According to DFT-HSE06, Pb4ZnSe2Te3 [R3m] has a mass density of 7.644 g/cm^3, a mean nearest-neighbour distance of 2.955 Å, an a of 4.391 Å and a mean bond length between the Zn site and its 6 nearest neighbours of 2.970 Å. According to DFT-r2SCAN, Na2AgBr3 [Immm] has a mass density of 4.267 g/cm^3, a mean nearest-neighbour distance of 2.924 Å, an a of 4.181 Å, a cell length b of 5.887 Å, a cell parameter along the c axis of 12.45 Å and a mean bond length between the Br site and its 6 nearest neighbours of 2.945 Å. Experimentally, unstrained Ti3Sn (P63/mmc) has a density of 6 g/cm³. At the DFT-r2SCAN level, Ti3Sn [Pm-3m] (+0.8% (001) biaxial strain) shows a mass density of 6.051 g/cm^3, a mean nearest-neighbour distance of 2.932 Å, a shortest Sn–neighbor distance in the first coordination shell of 2.932 Å, a maximum first-shell bond length around tin of 2.961 Å and an out-of-plane strain ε⊥ for the (001) orientation of -1.216 %. According to DFT-PBEsol, MgSnHg2S4 [Cm] has a mass density of 6.045 g/cm^3, a mean nearest-neighbour distance of 2.519 Å, an a of 14.91 Å, a cell length b of 4.028 Å, a cell parameter along the c axis of 6.846 Å and a conventional unit cell angle β of 116.0 °. At the DFT-r2SCAN level, PdNiSi [P4/nmm] shows a mass density of 8.508 g/cm^3, a mean nearest-neighbour distance of 2.319 Å, an a of 3.533 Å, a cell parameter along the c axis of 6.042 Å and a mean bond length between the Si site and its 9 nearest neighbours of 2.441 Å. According to DFT-r2SCAN, AuInPd2 [P4/mmm] has a mass density of 12.99 g/cm^3, a mean nearest-neighbour distance of 2.795 Å, an a of 3.367 Å, a cell parameter along the c axis of 5.912 Å and a mean bond length between the Pd site and its 13 nearest neighbours of 2.957 Å. At the DFT-r2SCAN level, CaLaAu2As2 [P-3m1] shows a mass density of 8.600 g/cm^3, a mean nearest-neighbour distance of 2.776 Å, an a of 4.412 Å, a cell parameter along the c axis of 8.279 Å and a mean bond length between the Au site and its 3 nearest neighbours of 2.556 Å. At the DFT-r2SCAN level, Pt2Ge [P6_3/mmc] shows a mass density of 16.32 g/cm^3, a mean nearest-neighbour distance of 2.561 Å, an a of 4.169 Å, a cell parameter along the c axis of 6.259 Å and a mean first-shell distance ⟨R⟩ for the Pt site of 2.856 Å. At the DFT-r2SCAN level, Cu3O [P-31m] shows a mass density of 8.008 g/cm^3, a mean nearest-neighbour distance of 2.057 Å, an a of 4.729 Å, a cell parameter along the c axis of 4.424 Å and an average distance d_avg from Cu to the 2 nearest atoms of 2.057 Å. At the DFT-r2SCAN level, Cs3RbH4Po4 [Imm2] shows a mass density of 4.981 g/cm^3, a mean nearest-neighbour distance of 2.416 Å, an a of 6.275 Å, a cell length b of 13.00 Å, a cell parameter along the c axis of 10.82 Å and an average distance d_avg from Rb to the 4 nearest atoms of 3.245 Å. At the DFT-r2SCAN level, TiNbMo2O6 [R3] shows a mass density of 6.431 g/cm^3, a mean nearest-neighbour distance of 2.026 Å, an a of 4.996 Å, a cell parameter along the c axis of 15.36 Å and a mean bond length between the Nb site and its 6 nearest neighbours of 2.154 Å. According to DFT-r2SCAN, Ba3CdN2O [P4/mmm] has a mass density of 5.817 g/cm^3, a mean nearest-neighbour distance of 2.375 Å, an a of 4.116 Å, a cell parameter along the c axis of 9.577 Å and a mean bond length between the Cd site and its 2 nearest neighbours of 2.053 Å.